DFT results

At the r2SCAN on HSE06 geometries level, the Al_Ga-Li_Ga associate in hexagonal gallium mononitride (charge 0, spin 1, about C1 symmetry, nucleus: Ga with 4 N at 1.93 to 1.95 Å, 1.95 Å from the atom with the most spin, the lower in isotropic coupling's size of 2 such) shows a CQ(⁶⁹Ga) of 11.6 MHz and a site spin magnetisation (Voronoi-cell integration) of -0.006 electrons. At the r2SCAN+rVV10 with HSE06 band edges level, the Au_i defect in monoclinic arsenic(III) selenide (best-case growth conditions for incorporation, μ_Au = -0.04 eV with the elemental standard state as zero) (remark: a lower state may be missing; an unsure finite-size correction; not checked against measurements) shows a defect formation energy at the valence band maximum (q = +3) of -0.33 eV. According to HISS, a complex of one oxygen vacancy and 2 hydrogen atoms near the interface of orthorhombic-phase HfO2(100) on amorphous SiO2 (located 0.7 Å inside the orthorhombic HfO2 layer from interface 1) (remark: one site in one model; a metastable level in HSE06; the passivant doesn't stay bonded at the defect; its depth differs with its charge; the same calculation in HSE06 missed its lab check) has a (+4/+3) charge transition level above the VBM of orthorhombic HfO2 of 4.15 eV and a (+3/+2) charge transition level above the VBM of orthorhombic HfO2 of 1.98 eV. At the r2SCAN+rVV10 level, the reaction In-O + CH3OH → In-OCH3 + H-O of one molecule with one In-O bond in amorphous In2O3 network (at one 2.12 Å bond picked for a low product, with the attacked In bonded to 6 O, and the leaving O to 4 In at angles of 94°, 94° and 115° to the bond, in the product) (remark: a learned potential made the glass; other bonds change too; the molecule splits at another bond first; the attacked bond doesn't fully break) shows an In–O distance (attacked atom to leaving atom) of 2.32 Å, a d(In–O) between the attacked atom and the O from the molecule of 2.22 Å, an internuclear distance r from the transferred H to the O of the attacking molecule of 1.87 Å and an O(leaving)–H(transferred) distance of 0.98 Å. According to r²SCAN, an O atom (bonded to 3 In; 3.56 Å from the defect) at an O vacancy (charge 0; the missing O was bonded to 2 In and 1 Ga; nearest metals Ga at 1.5 Å, In at 1.9 Å, In at 2.4 Å, In at 3.2 Å and Ga at 3.3 Å) in amorphous ternary oxide containing indium and gallium in a mole ratio of 2 to 1 (remark: such values missed their lab check; a learned potential made the glass) has a ¹⁷O quadrupolar coupling constant C_Q of 6.29 MHz and an EFG tensor asymmetry of 0.23. According to HSE06+D3(BJ), a V_O–H complex near the a-Al2O3/1L-WSe2 interface (a-Al2O3 side of interface 1, d = 1.7 Å) (remark: one site in one model; a lower structure may be missing; not checked against measurements) has a binding energy (positive if bound) relative to interstitial H 4.8 Å into the amorphous Al2O3 (Fermi level at the VBM of monolayer WSe2) of 0.30 eV. At the LAK on r2SCAN geometries level, a Zn atom (bonded to 4 O; 2.10 Å from the defect) at an O vacancy with one H 3.3 Å away (charge -1; as H on metal; the missing O was bonded to 2 Ga and 1 Zn; the metals nearest to the vacant site are In at 1.5 Å, Ga at 1.8 Å, Zn at 2.1 Å, In at 3.2 Å and Ga at 3.3 Å) in non-crystalline In–Ga–Zn oxide with [In]:[Ga]:[Zn] = 1:2:1 (remark: such values missed their lab check; a learned potential made the glass; metals trap two of the electrons, and in HSE06 such forms are almost never as stable as charge +1) shows a C_Q(⁶⁷Zn) of -34.4 MHz. According to r2SCAN ΔSCF on r2SCAN+rVV10 geometries, a surface O atom (bonded to H and 2 Hf, and to Hf of the adsorbate; level with the adsorbate-free surface's top heavy atom) beside intact adsorbed Hf(NMe2)4 on hydroxylated (001) face of monoclinic-phase HfO2 bearing 7.6 bridging OH groups per square nanometer (surface coverage 0.95 nm⁻²) (remark: its lab check passed, but had no case like this; at best metastable, as a reacted form is lower) has an EB(O 1s) (adsorbate-free surface E_vac = 0, calibrated to one experimental line) of 536.85 eV, a ΔBE(O 1s) vs. the substrate peak of 1.55 eV, an O 1s core-level shift excluding final-state screening, relative to the same line of the substrate of 0.74 eV and an O 1s XPS shift due to final-state effects, measured from the substrate's own peak of 0.81 eV. At the PBEsol ΔSCF on r2SCAN geometries level, the S_N-Sc_Al associate in wurtzite aluminium nitride [#186] (charge +1, atom: S with 3 Al at 2.20 Å and 1 Sc at 2.42 Å, part of the defect) (remark: such values missed their lab check, which had only other elements) shows a S 2p core-level binding energy shift relative to substitutional S on the N site in charge state +1 of -0.12 eV. At the r²SCAN level, an O atom (bonded to 3 Ga and 1 Zn; 2.97 Å from the defect) at an O vacancy (charge 0; the missing O was bonded to 2 Ga; nearest metals Ga at 1.7 Å, Ga at 1.7 Å, Zn at 2.7 Å, Ga at 2.9 Å and Zn at 3.1 Å) in amorphous In-Ga-Zn oxide (In:Ga:Zn = 1:4:1) (remark: not checked against measurements; a learned potential made the glass; with the core hole its sign may differ) shows an O 1s XPS binding energy shift (initial-state approximation) referenced to the mean of all O sites in the defect-free film of 0.54 eV and an initial-state chemical shift of the O 1s XPS binding energy from the same atom's defect-free value of 0.21 eV. At the HSE06 level, an O atom (bonded to 2 Si at 1.61 to 1.63 Å with an angle of 149°; 2.2 Å from the defect's centre; at the Si0.75Ge0.25/SiO2 interface at the channel's lower face) at a Si dangling bond (backed by two Ge and one O) with added Br (charge 0; 0.6 Å into the amorphous SiO2 from the Si0.75Ge0.25/SiO2 interface at the channel's lower face) in a stack of HfO2/SiO2/strained-Si0.75Ge0.25(001) stack (Si in-plane lattice parameter) (remark: one small model of the interface; the alloy is an ordered stand-in) shows an O IAO charge (ground state) of -0.90 e. At the transition-state theory on r2SCAN+rVV10 with PBEsol's prefactor level, an isolated Hf adatom at the B-type step (triangular microfacet) on Rh(111) (remark: this method missed its lab check on barriers; the slab's magnetism may be an artefact) shows a single-path hop rate of a step-attached adatom along the step foot at 25 °C of 160000 s⁻¹, a single-path hop rate of a step-attached adatom along the step foot at 100 °C of 3.9e+06 s⁻¹, a single-path hop rate of a step-attached adatom along the step foot at 250 °C of 1.5e+08 s⁻¹ and a single-path hop rate of a step-attached adatom along the step foot at 400 °C of 1.1e+09 s⁻¹. At the HISS level, a V_S–F complex near the a-Al2O3/1L-MoS2 interface (distance to interface 1 = 1.5 Å, in 1L-MoS2) (remark: one site in one model; not checked against measurements) shows a passivation energy relative to molecular F2, EF at mid-gap of single-layer MoS2, negative when exothermic of -3.82 eV and a passivation reaction energy (negative if exothermic) from HF, releasing 1/2 H2 (Fermi level at mid-gap of monolayer MoS2) of -0.78 eV. At the DD-PBE0 on HSE06 geometries level, the Ag_Ge defect in argutite (germanium oxide) (charge -1, spin 1, about D2h symmetry, nucleus: O with 3 Ge at 1.86 to 1.90 Å, 4.38 Å from the atom with the most spin, mean of 2 alike) shows an isotropic ¹⁷O hyperfine constant A_iso of -6.81 MHz, an anisotropic part b of the ¹⁷O hyperfine interaction (A∥ = a_iso + 2b) of -1.37 MHz, an eQV_zz/h at the ¹⁷O nucleus of 7.74 MHz and a site spin magnetisation (Voronoi-cell integration) of 0.015 electrons. At the DD-RSH-CAM level, interstitial Cr in Ga7AlAs8 [F-43m] (an ordered alloy) (remark: a lower state may be missing; a charge may not be stable; a further charge may be stable; this method missed its lab check) shows a highest stable defect charge state of 2 e. At the PBEsol ΔSCF on r2SCAN geometries level, an N atom (bonded to 6 Ti at 2.07 to 2.15 Å; 3.0 Å from the defect's centre; 2.2 Å into the electrode from the electrode's other outer plane) at O on N's site (4.3 Å into the electrode from the electrode's outer plane) in a stack of a-ZrO2 between two TiN(001) contacts (5.2 extra O/nm²) (remark: atoms' shifts narrowly missed their lab check; one small model of the interface) shows a Fermi-level-referenced N 1s binding energy (calibrated with one measured line) of 397.43 eV, a N 1s core-level shift relative to the mean binding energy inside the defect-free electrode of -0.06 eV, an initial-state term of the N 1s XPS chemical shift, measured from the mean peak position within the electrode of the model without the defect of -0.09 eV and a N 1s final-state shift vs. the mean peak position in the electrode interior in the absence of the defect of 0.03 eV. At the HSE06 on r2SCAN geometries level, an O atom (bonded to 3 In and 1 Zn; 2.69 Å from the defect) at interstitial H (charge -1; as a hydroxyl; nearest metals Ga at 2.3 Å, Zn at 2.6 Å, In at 2.7 Å, Ga at 2.8 Å and In at 2.8 Å) in amorphous In-Ga-Zn oxide (In:Ga:Zn = 3:1:2) (remark: such values missed their lab check; a learned potential made the glass; it may ionize in a larger cell; metals trap two of the electrons, and in HSE06 such forms are almost never as stable as charge +1) shows a ¹⁷O quadrupolar coupling constant C_Q of -3.38 MHz. According to HISS, the Pt_Ti defect in rutile (titanium(IV) oxide) (M_tot = 2 μ_B at q = +2, M_tot = 1 μ_B at q = +1) (remark: the spin is unsure; depends on the cell's size) has a total mass-weighted distortion ΔQ (+2/+1) of 2.58 amu^½ Å and a max. atomic displacement, +2/+1 of 0.23 Å. At the r2SCAN+rVV10 level, the etch step (*N)2Si(OH)2 + H2O(g) + NH3(g) → (*N)Si(OH)3 + *NH + NH3(g) (H2O breaking the Si-N back bond, with NH3 as the proton's relay; once the site has reacted with 1 H2O; the site also has a dative bond to *NH2) on NH2/NH-terminated β-Si3N4(0001) (6.0 and 6.0 nm⁻², respectively) (periodic surface cell, 1.50 nm² in area) (remark: other bonds change too; the saddle covers only a later part of the step) shows a Bader charge on the reacting Si atom in the transition state of 3.26 e and a Bader charge on the reacting O atom in the transition state of -1.42 e. At the rev-vdW-DF2 level, the band of the rock of CH3 bonded to In (4 modes per cell) at the reacting site after the step InMe3 → InMe2* + Me* on Ru(0001), with a quarter layer of O in hcp hollows (2×2) (1.0 nm² cell) (remark: not checked against measurements; the product may have lower forms) shows an IR intensity per cell from the dynamic dipole normal to the surface of 28 km/mol. According to r2SCAN ΔSCF on r2SCAN+rVV10 geometries, an N atom (in C10H31N5Ta; bonded to 2 C and Ta; one of 4 alike) of reacted Ta(NMe2)5 (turned into C10H31N5Ta (with H from the slab, on O)) on (101)-oriented α-cristobalite SiO2 with a single-silanol surface concentration of 4.9 × 10¹⁴ cm⁻² (surface coverage 0.61 nm⁻²) (remark: not checked against measurements; other products may be lower) has a N 1s core-level shift vs. N bonded to 2 C and Ta in gas-phase Ta(NMe2)5, averaged over 5 such atoms of 0.32 eV, an initial-state part of the N 1s shift relative to N bonded to 2 C and Ta in gaseous Ta(NMe2)5, a mean over 5 such atoms of 0.94 eV and a ΔEFS(N 1s) relative to N bonded to 2 C and Ta in gaseous Ta(NMe2)5, mean over 5 such atoms of -0.62 eV. At the PBE0-D3(BJ)/SMD//B3LYP-D4 level, the aqueous cleavage of the Mo-O bond of MoO2(OH)-OMoO2OH (a cluster model of MoO3) by HF (3 further explicit waters, etchant at 1 mol/L, a path on which the metal first binds the new group) (remark: this method missed its lab check; the metal has fewer neighbors than in many solids, so may react far more easily than its film; the metal may hold too few waters; ωB97M-V's barriers on metals are below measured ones; forms with a further bridge, which can be much lower, were left out) shows a log10(k_Eyring/s⁻¹) per bond at 25 °C with 1 mol/L etchant of 6.0. According to r2SCAN with semicore states, an In atom (bonded to 6 O at 2.13 to 2.30 Å) in amorphous In-Ga-Zn oxide (In:Ga:Zn = 4:1:1) (defect-free, quenched sample 7) (remark: such values missed their lab check, which had only other elements; a learned potential made the glass) has a ¹¹⁵In NMR quadrupolar coupling parameter C_Q of 154 MHz. According to r2SCAN+rVV10, the etch step (*Ge)GeF3 + H2O(g) → *GeH + GeF3(OH)(g) (H2O breaking the last Ge-Ge back bond; once the site has reacted with 2 F2) on Ge(110), with one F on each top Ge atom (1.36 nm² cell) (remark: not checked against measurements; may include the relief of strain in an etched pit; other bonds change too) has an E(separated products) − E(separated reactants) of 0.11 eV, a final-state energy relative to the separated reactants (products still adsorbed) of -0.62 eV and an energy required to desorb the volatile reaction product of 0.73 eV. According to rev-vdW-DF2, the band of the Ir-C stretch of CH2 bonded to C and Ir (one mode per cell) at the reacting site after the step Ru(EtCp)2 → C14H17Ru* + H* (Ru(EtCp)2 dissociates at a C-H bond of an ethyl's CH3) on Ir(111), with a quarter layer of O in fcc hollows (2×2) (1.0 nm² cell) (remark: not checked against measurements; the product may have lower forms) has an IR intensity per cell from the dynamic dipole normal to the surface of 0.1 km/mol. At the PBEsol level, diffusion of the interstitial O along the coincidence interface of Al-terminated θ-CuAl2(001) with TiN(001) (1:4 coincidence cell, rotation angle 0°, TiN strained by 0.3% and 0.3%) (remark: the same calculation in r2SCAN missed its lab check; an idealized interface) shows a defect segregation energy, E_seg, from the CuAl2 bulk to the boundary (negative for attraction) of -0.32 eV. According to DD-PBE0 on HSE06 geometries, Nb on Ga's site in β-Ga2O3 [C2/m] (charge +1, spin 1/2, on the Ga site with 6 O at a mean 2.00 Å, about Cs symmetry, nucleus: Nb with 6 O at 1.97 to 2.14 Å, part of the defect and with the most spin) (remark: transition-metal guests' couplings missed their lab check; the orbital term is left out, and may be large) has a dipolar ⁹³Nb hyperfine coupling T (A∥ = A_iso + 2T) of -106 MHz. At the HSE06 level, interstitial O near the interface of amorphous HfO2 on amorphous InGaZnO4 (0.7 Å into the amorphous InGaZnO4 from interface 2, bonded to 1 Hf + 1 In + 1 O at charge +1, bonded to 2 Hf + 1 In at charge -2) (remark: one site in one model) shows a net magnetic moment (spin only) in charge state 0 of 0.00 Bohr magnetons, a shortest bond length of the O atom, to O, charge state 0 of 1.439 Å and an IAO charge on the oxygen atom (q = 0) of -0.46 e. According to PBEsol, diffusion of the interstitial H along the coincidence interface of IrAl(110) with Ta-terminated WC-type TaN(0001) (9:16 coincidence cell, rotation angle 5.9°, TaN strained by -0.4% and -4.2%) (remark: the same calculation in r2SCAN missed its lab check; an idealized interface) has a defect segregation energy, E_seg, from the IrAl bulk to the boundary (negative for attraction) of -1.51 eV. At the optB88-vdW//rev-vdW-DF2 level, H transfer from adsorbed CH3CH(CH2)NCHCH to the Ni/Si-terminated NiSi(010) surface (unit cell with b < a < c) to give CH3CH(CH)NCHCH* and H* (remark: not checked against measurements) shows an energy change of the surface reaction, each species adsorbed on its own of 0.53 eV. According to r2SCAN-D4/SMD//B3LYP-D4, the scission of the Si-N bond of SiF3-NHSiH3 (a Si3N4 model cluster) by HF2⁻ in aqueous solution (+1 explicit H2O, [etchant] = 1 M, associative route) (remark: this method missed its lab check; with so few waters the barrier may be far off; ωB97M-V's Si-N barriers are far below those from measured etch rates) has an effective activation Gibbs energy at 25 °C (maximum rise above the lowest preceding minimum, reactants included) of 28.2 kJ mol⁻¹ and a log10(k_Eyring/s⁻¹) per bond at 25 °C with 1 mol/L etchant of 7.8. According to PBEsol ΔSCF on r2SCAN geometries, the F_O-Si_La associate in hexagonal lanthanum(III) oxide [#164] (charge 0, on the O site with 4 La at 2.37 to 2.45 Å, atom: O with 1 Si at 1.72 Å and 3 La at 2.51 to 2.75 Å, 1.7 Å from the defect) (remark: such values missed their lab check) has an O 1s core-level shift relative to the same site in the perfect crystal of 0.60 eV and an O 1s binding energy minus its site-averaged value in the defect-free lattice of 0.73 eV.